Computed values

Si/Ti-terminated C54-TiSi2(131) with one Ti atom at 0.6 Å depth replaced by Sb, shortest axis a, longest axis c, antimony relaxes out of the lattice site by rev-vdW-DF2 (remark: this method missed its lab check on pure metals) → substitution energy E_sub with SbH3 gas minus 3/2 H2 as the Sb reservoir and solid Ti as the Ti reservoir 0.60 eV, E_seg (vs. equivalent site 4.6 Å deep, negative when this site is preferred) -2.47 eV